First-principles data

hexagonal In3Pd2Sc3 (space group P-62m) by HISS => average DOS within approximately ±0.4 eV of the Fermi level 0.440 states/eV per atom
monoclinic NbZrO4(001) surface (space group C2/m), 6.4-Å-thick slab by HISS (remark: doubtful: a missing or small moment may come from starting with too little spin, or none) => calculated energy gap 0.00 eV
tetragonal CoMnCaBaO5 (space group I4/mmm) by r²SCAN => calculated density 5.520 g/cm3, mean nearest-neighbour distance 2.058 angstrom, a 5.499 angstrom, c-axis length 14.78 angstrom, average bond length from Mn to its 5 closest atoms 1.917 angstrom, average bond length from Co to its 5 closest atoms 1.984 angstrom
PtSe2, Cl substituting for Se in a sheet, 4.17% Cl by r²SCAN => distance between the outermost atomic planes 2.739 angstrom, average of the 3 shortest interatomic distances from the doping site 2.588 angstrom, relative variation of the area per atom -0.054 %
hexagonal SnNiY(10-10) surface (space group P-62m), 18.7-Å-thick slab by HSE => average DOS within approximately ±0.2 eV of the Fermi level 0.434 states/eV per atom
hexagonal Ni2Fe (space group P-62m) by HSE (remark: doubtful: it includes the strain energy of another functional's geometry) => formation enthalpy -0.09 eV/atom
cubic InPdPtY (space group F-43m) by r2SCAN+SOC => average DOS within approximately ±0.2 eV of the Fermi level 0.466 states/eV per atom, ⟨v_F⟩ 7.002 10⁵ m/s
tetragonal Cr2WTa (space group P4/mmm), neutral tantalum vacancy (V_Ta), supercell of 32 atoms by r²SCAN => average DOS within approximately ±0.4 eV of the Fermi level 0.795 states/eV per atom
Ba3PtAs4 (space group C2/m), Co substituting for Pt, 1 in 5 by GGA-PBEsol (remark: doubtful: the moment doesn't fit the electron count, so bands are partly filled on this k-mesh) => total magnetic moment per cell 0.846 Bohr magnetons, max. atomic spin moment m_s 0.900 Bohr magnetons
Co2HfCSi (space group Cmcm), neutral C vacancy, 30-atom cell by r²SCAN => average DOS within approximately ±0.4 eV of the Fermi level 0.643 states/eV per atom
tetragonal CuPdV2 (space group P4/mmm), silver-for-copper substitution (Ag_Cu), 1-in-8 replacement by GGA-PBEsol => substitution energy E_sub 0.79 eV
monoclinic Pb7S3Se4 (space group C2/m), phosphorus-for-sulfur substitution (P_S) (site 1 of 2), 1-in-9 replacement by r²SCAN => calculated largest E_g near the Fermi energy 0.466 eV, calculated E_LUMO − E_HOMO 0.000 eV